First-principles data

PBE+U gives EuIr2B2 (Fddd) a net moment of 1.40 μB per atom. GGA-PBE predicts that PbZrO3 (Pm-3m) (on the lattice of PbTiO3) has a hole mass (harmonic mean over directions) of 0.403 m_e. GGA-PBE predicts that Re3Ir (I4/mmm) ((001) plane strained biaxially by +2%) has a density of states within about 0.2 eV of the Fermi level of 0.819 states/eV per atom, a mean Fermi velocity of 5.311 10⁵ m/s, an energy relative to the unstrained cell of 20.81 meV/atom and a mean in-plane stress, positive in tension of 10.69 GPa. GGA-PBE predicts that ScVSi2 (Pmn2_1) has a lattice constant a of 3.620 Å, a lattice constant b of 6.755 Å, a lattice constant c of 5.053 Å, a density of 4.087 g/cm³, a mean distance to the nearest neighbour of 2.488 Å and a shortest distance from Si to its first shell of neighbours of 2.401 Å.